ωB97M-V/SMD//B3LYP-D4 gives the third transition state in the aqueous cleavage of the Zn-O bond of Zn(OH)(H2O)2-OSn(OH)3 (a cluster model of an oxide of In, Ga, Zn or Sn, such as IGZO or ITO) by HF with H3O⁺ (3 further explicit waters, etchant at 1 mol/L, its parts already together, a path on which the metal first binds the new group; at this point: Zn-O breaks) a partial charge on the central Zn from IAO population analysis of 1.58 e and an IAO partial charge of the leaving oxygen atom of -0.73 e.